Calculated properties

* Mg2CdPb (F-43m): r2SCAN meta-GGA volume 24.4 Å³/atom
* BiSbTe3, atomically thin sheet: DFT (PBEsol) conduction-band effective mass 0.09 m_e
* Be3HgS2Se2 (No. 25), (010) in-plane biaxial strain of +2%: LDA (VWN) conduction-band effective mass 0.22 m_e
* HfNBr, atomically thin sheet, isotropic in-plane strain of +1%: PET-OMat-S+D3(BJ) (machine-learned potential) lowest q = 0 optical phonon frequency ν_opt (minus sign if imaginary) 47.51 cm^-1
* AlBiLa2O6 (No. 123): r2SCAN meta-GGA (remark: doubtful) N(E_F) 0.241 states/eV per atom
* CdSnS2 (P4/nmm): rev-vdW-DF2 volume 29.5 Å³/atom
* YLaGeI2, atomically thin sheet, isotropic in-plane strain of -1.5%: DFT (PBE) energy relative to the unstrained structure 3.782 meV atom⁻¹, avg. in-plane σ_2D (tension > 0) -1.224 N/m
* Ta3ZrSi8 (No. 38): r2SCAN meta-GGA E_form -0.34 eV/atom
* ordered AlP0.875As0.125 (No. 8), (010) in-plane biaxial strain of -1%: DFT (PBEsol) d_max from Al to its first coordination shell 2.581 Å, out-of-plane strain normal to (010) 0.648 %
* Li2BiNbSe6 (P4/m), at 2 GPa: CHGNet 0.3.0 (machine-learned potential) volume 26.0 Å³/atom
* GdLaO2S (No. 156): MACE-MPA-0 (machine-learned potential) (remark: without LO-TO splitting) maximum zone-center phonon frequency (no LO-TO splitting) 393 cm^-1
* Bi2Ag3PS6 (No. 164): PBEsol+D3 calculated band gap 0.00 eV
* VGaO4 (No. 65): CHGNet 0.3.0 (machine-learned potential) Voigt–Reuss–Hill shear modulus 63.79 GPa, E_VRH 168.3 GPa, frequency of the highest optical mode at Γ in the computed cell 735.5 cm^-1, ν_VRH 0.319, polycrystalline longitudinal elastic wave velocity v_l 6.947 km s⁻¹, shear sound speed (polycrystalline) 3.579 km s⁻¹
* KYS2 (R-3m), -3% biaxial strain in the (0001) plane: DFT (PBE) energy relative to the unstrained structure 15.67 meV atom⁻¹, average in-plane stress (σ_xx + σ_yy)/2 (tensile > 0) -3.321 GPa
* CuAu-I-type GaSb0.5As0.5, (100) in-plane biaxial strain of -1.6%: optB88-vdW lowest q = 0 optical phonon frequency ν_opt (minus sign if imaginary) 59.28 cm^-1
* Hg6SSe4Te (No. 156): Stillinger-Weber (force field) lowest q = 0 optical phonon frequency ν_opt (minus sign if imaginary) 21.49 cm^-1